compound, case, functional, remark, result
unsupported 8-cation-layer Hf₀.₅Zr₀.₅O₂ (011) slab cleaved from the monoclinic P21/c phase, "alternating Hf/Zr layers, coverage of 1 HF per 38 Å² surface cell on each side", r²SCAN+rVV10, not checked against measurements; sensitive to the arrangement of H, mean nearest-neighbor cation–anion distance in cation layer 1 from the face with higher E_vac 2.083 Å; mean nearest-neighbor cation–anion distance in cation layer 2 from the face with higher E_vac 2.133 Å; mean nearest-neighbor cation–anion distance in cation layer 3 from the face with higher E_vac 2.132 Å; mean nearest-neighbor cation–anion distance in cation layer 4 from the face with higher E_vac 2.132 Å; mean nearest-neighbor cation–anion distance in cation layer 5 from the face with higher E_vac 2.132 Å; mean nearest-neighbor cation–anion distance in cation layer 6 from the face with higher E_vac 2.131 Å
substrate-free (011̄1) slab of 6 cation planes cut from hexagonal La₂O₃ (space group P-3m1), "each face carrying 2 additional O as peroxide per 55 Å² cell, 2 × 1 lateral supercell, indexing cell 3.9 × 3.9 × 6.1 Å", r²SCAN+rVV10, not checked against measurements, average bond length d_avg in cation layer 1 from the surface (mean of both sides of the slab) 2.425 Å; average bond length d_avg in cation layer 2 from the surface (mean of both sides of the slab) 2.446 Å; average bond length d_avg in cation layer 3 from the surface (mean of both sides of the slab) 2.452 Å